formula & method & remark & result & lab value \\
\hline
tungsten carbide contact on gallium arsenide (110) & r²SCAN with HSE06 band edges & this method failed a lab check: a barrier's change between two contacts on one III–V crystal; this method failed a lab check: a barrier's change between two nitrides or other such compounds on Si or Ge & electron barrier 0.56 eV; hole barrier 0.66 eV & - \\
amorphous Nb0.9Hf0.1O2.45 on 4H-SiC & r²SCAN with hybrid band edges & a learned potential made the glass; this method failed a lab check: barrier for electrons & electron barrier -0.359 eV & - \\
Ti$_{5}$Te$_{4}$(110)/sodium hydride (100) interface & r²SCAN+rVV10 with HSE06 band edges & this method failed a lab check: a barrier's change between two metals on one substrate & electron barrier 2.33 eV; hole barrier 2.57 eV & - \\
zirconium nitride chloride monolayer supported on iridium(100) & r²SCAN+rVV10 with HSE06 band edges & this method failed a lab check: a barrier's change between two contacts, against spectra & electron barrier 0.453 eV; hole barrier 2.428 eV & - \\
Fd-3m ZrW2(100) on I-42m Cu2HgGeS4(001) & r²SCAN+rVV10 with HSE06 band edges & this method failed a lab check: a barrier's change between two metals on one substrate & electron barrier 0.58 eV; hole barrier 0.51 eV & - \\
antimonene monolayer supported on niobium nitride (100) & r²SCAN+rVV10 with HSE06 band edges & the sheet didn't stay whole; this method failed a lab check: a barrier's change between two contacts, against spectra & electron barrier 0.676 eV; hole barrier 0.793 eV & - \\
tin triphosphide contact on gallium nitride (0001) & r²SCAN with HSE06 band edges & this method failed its lab check & electron barrier 0.70 eV; hole barrier 2.45 eV & - \\
amorphous Ga0.8Al0.2O1.5 on monolayer MoTe2 & r²SCAN with hybrid band edges & a learned potential made the glass; this method failed its lab check & electron barrier -0.20 eV; hole barrier 3.839 eV & - \\
ScAg contact on 4H-SiC(0001) & r²SCAN with HSE06 band edges & this method failed its lab check & electron barrier 1.48 eV; hole barrier 1.65 eV & - \\
Nb$_{0.9}$Al$_{0.1}$O$_{2.4}$/germanium interface & r²SCAN with hybrid band edges & a learned potential made the glass; this method failed its lab check & electron barrier 1.015 eV; hole barrier 3.721 eV & - \\
palladium antimonide contact on germanium(110) & r²SCAN with HSE06 band edges & this method failed its lab check & electron barrier 0.67 eV; hole barrier -0.02 eV & - \\
Cr$_{3}$Ge contact on indium phosphide (110) & r²SCAN with HSE06 band edges & this method failed its lab check & electron barrier 0.17 eV; hole barrier 1.17 eV & - \\
Ti$_{2}$Pd contact on β-Ga$_{2}$O$_{3}$(001) & r²SCAN with HSE06 band edges & this method failed its lab check & electron barrier -0.21 eV; hole barrier 4.40 eV & - \\
gold(001)/hafnium oxide (101) (tetragonal zirconia type) & r²SCAN+rVV10 with HSE06 band edges & - & electron barrier 2.69 eV & Au on HfO2: Schottky barrier for electrons = 3.7 eV (ALD film on (100) Si, internal photoemission) \\
yttrium antimonide (100)/thulium nitride (100) interface & r²SCAN+rVV10 with HSE06 band edges & this method failed a lab check: a barrier's change between two metals on one substrate; 4f levels left out & electron barrier 0.24 eV; hole barrier 0.69 eV & - \\
Lu5Si3 on Si(001), with segregated Mo & r²SCAN with HSE06 band edges & this method failed its lab check & electron barrier 0.21 eV; hole barrier 0.91 eV & - \\